Ti2Pt12ZnGa [I4/mmm] / r2SCAN / theoretical density: 17.82 g/cm^3 / mean nearest-neighbour (NN) spacing: 2.749 angstrom / unit cell dimension a: 5.543 angstrom / c-axis lattice parameter: 15.60 angstrom / average nearest-neighbor distance around Ga (CN = 12): 2.780 angstrom / average nearest-neighbor distance around Zn (CN = 12): 2.780 angstrom
Pb7S3Se4 [C2/m], neutral S-on-Se antisite (site 2 of 2), 42-atom cell, from the pure elements / LDA (remark: doubtful: it includes the strain energy of another functional's geometry) / formation enthalpy: 0.0 eV